DFT results

* GaN (space group P63mc), ordered alloy with Al on 1 of 4 Ga sites, wurtzite structure, neutral Ga3AlN4 cell of symmetry P3m1, Al fills whole (0001) planes, in tension along [0001], other stresses relaxed: RPBE true stress σ at a tensile strain of 1% 3.16 GPa, true stress σ at a tensile strain of 2.5% 7.82 GPa, true stress σ at a tensile strain of 5% 15.1 GPa, true stress σ at a tensile strain of 7.5% 21.4 GPa, true stress σ at a tensile strain of 10% 26.1 GPa, true stress σ at a tensile strain of 12.5% 28.1 GPa
* the gas-phase dissociative electron attachment e⁻ + Mo(NtBu)Me → Mo(NtBu)⁻ + CH3: B2GP-PLYP-D3(BJ)//ωB97X-D3(BJ) (remark: not checked against measurements; spin-contaminated) thermochemical onset at 0 K 2.21 eV
* pristine Mo(110), C atom (in C3H9Si; bonded to 3 H and Si, and to Mo of the surface; one of 2 alike) of reacted SiMe3Cl (split into C3H9Si (on Mo) and Cl (on Mo)), surface coverage 0.89 nm⁻²: r2SCAN ΔSCF on r2SCAN+rVV10 geometries (remark: not checked against measurements; other products may be lower) C 1s core-electron binding energy shift (ΔCEBE) from C attached to 3 H and one Si in an isolated Si(CH3)3Cl molecule after adding the work function of the surface without adsorbate -1.55 eV, initial-state part of the C 1s shift (relative to C bonded to 3 H and Si in gaseous SiMe3Cl, after adding the adsorbate-free surface's work function) 1.31 eV, final-state (screening) part of the C 1s shift (relative to C bonded to 3 H and Si in gaseous SiMe3Cl, after adding the adsorbate-free surface's work function) -2.86 eV
* isolated neutral Co–Zr diatomic system, lowest unrestricted SCF solution located: scalar-relativistic r2SCAN spin-squared expectation value ⟨S²⟩ at 0.6 Å 3.76, spin-squared expectation value ⟨S²⟩ at 0.7 Å 0.80, spin-squared expectation value ⟨S²⟩ at 0.8 Å 0.79, spin-squared expectation value ⟨S²⟩ at 0.9 Å 0.81, spin-squared expectation value ⟨S²⟩ at 1 Å 0.87, spin-squared expectation value ⟨S²⟩ at 1.1 Å 0.96
* intermediate of the gas-phase ligand exchange Rh(acac)3 + BH3 → RhH(acac)2 + BH2OC(CH3)(CHC(CH3)(O)), singlet, with both the old and the new bonds; acac: acetylacetonate: r2SCAN-D4//ωB97X-D3(BJ) (remark: not checked against measurements) relative enthalpy ΔH at 298 K (isolated reactants taken as zero) -83.8 kJ/mol
* RuCp adsorbed on Ru(0001): optB88-vdW//rev-vdW-DF2 (remark: the same calculation in rev-vdW-DF2 missed its lab check) formation energy referenced to solid Ru and gas-phase CH₄ and H₂ 4.89 eV
* stepped 4H-SiC(0001̄) surface with bilayer steps, H-terminated except at the reaction site, reaction SiCl4(g) → SiCl3* + Cl* (dissociative adsorption) at two neighbouring atoms of a step's edge (bare Si and bare Si), surface cell area 2.62 nm²: transition-state theory on HSE06-D3(BJ)//r2SCAN+rVV10 (remark: r2SCAN+rVV10 missed its lab check on barriers; a spin crossing wasn't calculated; a structure isn't fully relaxed; its electronic state is in doubt) decadic logarithm of the rate per available site in 1/s, from the gas phase over the barrier, at 1 Torr and 1100 °C 2.7, decadic logarithm of the rate per available site in 1/s, from the gas phase over the barrier, at 1 Torr and 1350 °C 2.8, decadic logarithm of the rate per available site in 1/s, from the gas phase over the barrier, at 1 Torr and 1600 °C 2.8
* slab model of the orthorhombic Pca21 HfO₂ (101) surface (free-standing, 12 cation layers), polar c axis, bare surfaces: r2SCAN+rVV10 (remark: this method missed its lab check; it may have no barrier to the lower form; only metastable) interlayer relaxation between cation layers 1 and 2 relative to the bulk (numbered from the positive polar surface) -25.1 %, interlayer relaxation between cation layers 2 and 3 relative to the bulk (numbered from the positive polar surface) 11.7 %, interlayer relaxation between cation layers 3 and 4 relative to the bulk (numbered from the positive polar surface) -3.0 %, interlayer relaxation between cation layers 4 and 5 relative to the bulk (numbered from the positive polar surface) 1.8 %, interlayer relaxation between cation layers 5 and 6 relative to the bulk (numbered from the positive polar surface) 1.0 %, interlayer relaxation between cation layers 6 and 7 relative to the bulk (numbered from the positive polar surface) 1.4 %
* an isolated pair of neutral Si and Br atoms, lowest electronic state found: scalar-relativistic r2SCAN E_HOMO at R = 1.1 Å -2.43 eV, E_HOMO at R = 1.2 Å -2.47 eV, E_HOMO at R = 1.3 Å -2.58 eV, E_HOMO at R = 1.4 Å -2.74 eV, E_HOMO at R = 1.5 Å -2.93 eV, E_HOMO at R = 1.6 Å -3.14 eV
* the gas-phase reaction Ga(NHMe)3 → Ga(NHMe)2 + NHMe: ωB97M-V//PBE0-D3(BJ) (remark: not checked against measurements) bond dissociation enthalpy at 298 K 338.6 kJ/mol, Gibbs free energy of reaction at 298 K and 1 bar 287 kJ/mol, Gibbs free energy of reaction at 500 K and 1 bar 249 kJ/mol, Gibbs free energy of reaction at 700 K and 1 bar 212 kJ/mol
* the second transition state in the aqueous oxidation of the Si-Si bond of Si(SiH3)2(OH)-SiH3 (a cluster model of silicon) by HO2⁻, 4 further explicit waters, etchant at 1 mol/L, multistep oxidation; at this point: Si-O forms, Si-Si breaks, O-O breaks and H transfer: ωB97M-V/SMD//B3LYP-D4 bond order (Wiberg) of the Si–Si linkage to the departing fragment 0.64, q_IAO(central Si) 0.79 e, partial charge on the leaving silicon from intrinsic atomic orbital analysis 0.25 e
* α-quartz SiO2(10-10) with 7.6 vicinal silanols per nm², etch step (*O)3Si(OH) + HF(g) → (*O)3SiF + H2O(g) (HF replacing OH), 1.31 nm² supercell: transition-state theory on HSE06-D3(BJ)//r2SCAN+rVV10 with a ωB97M-V cluster correction (remark: r2SCAN+rVV10 missed its lab check on barriers) log base 10 of the number of barrier crossings per second per open site from the gas at 25 °C and 1 Torr -9.2, log base 10 of the number of barrier crossings per second per open site from the gas at 250 °C and 1 Torr -4.3, log base 10 of the number of barrier crossings per second per open site from the gas at 600 °C and 1 Torr -1.7, base-10 logarithm of the first-order rate constant in s⁻¹ for reaction of the adsorbed reactant at 25 °C -8.5, base-10 logarithm of the first-order rate constant in s⁻¹ for reaction of the adsorbed reactant at 250 °C 0.5, base-10 logarithm of the first-order rate constant in s⁻¹ for reaction of the adsorbed reactant at 600 °C 5.3